CHGNet 0.3.0 (machine-learned potential) gives AlBP2 (Pm) (-0.5% uniaxial strain along [001]) an energy difference ΔE with respect to the unstrained lattice of 0.116 meV/atom and a uniaxial stress (tension positive) of -0.449 GPa.

DFT-PBE predicts that NbAsO5 (Cc) (remark: doubtful) has an orientationally averaged effective hole mass (harmonic average) of 8.224 m0.